Computed values

When MgNd in P4/mmm (-2% biaxial strain in the (001) plane) is calculated with PET-OMat-S (machine-learned potential), the energy relative to the unstrained structure is 2.606 meV atom⁻¹ and the mean in-plane stress σ_∥ (positive = tensile) is -0.734 GPa. When CuIn2O4 in Fd-3m is calculated with MACE-MPA-0 (machine-learned potential), the polycrystalline longitudinal elastic wave velocity v_l is 5.075 km s⁻¹, the shear sound speed (polycrystalline) is 2.534 km s⁻¹ and the θ_D from elastic constants is 358.1 K. We ran LDA on intermetallic Li2PbIn in P4/mmm, tetragonal (P4/mmm chemical order, 67% hetero-pairs) and found that its calculated energy band gap is 0.00 eV. When Y2CuGa8 in P4/mmm is calculated with GGA-PBEsol (remark: doubtful: it includes the strain energy of another functional's geometry), the ΔE_f is -0.45 eV per atom.